Q: What does MACE-MPA-0 (machine-learned potential) give for HfIr2 (space group No. 65) (remark: without LO-TO splitting)?
A: The highest zone-center phonon is 161 cm-1.